{"compound": "Ga2Au2Ba", "space_group": "P4/nmm", "system": "In_{Ga} center (4-fold site), substituted fraction x = 1/16", "method": "BEEF-vdW", "remark": "doubtful", "density of states N(E) averaged over approximately E_F ± 0.4 eV [states/eV per atom]": 0.566}
{"compound": "Sc4ZrNi2Bi", "space_group": "Fmmm", "system": "Ag substituting for Bi, 1 in 4", "method": "HISS", "density of states N(E) averaged over approximately E_F ± 0.4 eV [states/eV per atom]": 0.597}
{"compound": "La2Y3ScTe6", "space_group": "P-1", "system": "neutral Sc-on-Y antisite (site 1 of 2), 36-atom cell, from the pure elements", "method": "HSE06", "remark": "doubtful: it includes the strain energy of another functional's geometry", "ΔE_f [eV]": 0.8}
{"compound": "tantalum(IV) telluride", "space_group": "P-6m2", "system": "atomically thin sheet, 4 monolayers", "method": "HSE06+D3(BJ)", "remark": "doubtful: the cells may differ in a second way, such as a distortion that only some of them made, so their differences needn't come from the stated change", "vacuum work function [eV]": 5.1}
{"compound": "Zn6Mg2S7Se", "space_group": "Cm", "system": "V_{Mg}^0 center (site 2 of 2), pure-element reservoirs, 32-atom supercell", "method": "HSE06", "remark": "doubtful: it includes the strain energy of another functional's geometry", "ΔE_f [eV]": 6.3}
{"compound": "Al3B3N3Sb2P", "space_group": "P31m", "method": "LDA", "remark": "doubtful: it includes the strain energy of another functional's geometry", "alloy formation enthalpy from the P3m1 parent compounds AlBNP and AlBNSb [meV per atom]": -5.049}
{"compound": "disilicon dinitride oxide", "space_group": "Cmc2_1", "system": "Sb_{O} center, 8.33% Sb doping", "method": "PBEsol", "computed largest gap near E_F [eV]": 2.715, "computed energy of the lowest unoccupied state relative to the highest occupied state [eV]": 0.782}
{"compound": "CuPdBaSb2", "space_group": "P4/nmm", "system": "Cu_{Sb}^0 center (5-fold site), supercell size: 30 atoms", "method": "N12", "density of states N(E) averaged over approximately E_F ± 0.4 eV [states/eV per atom]": 0.427}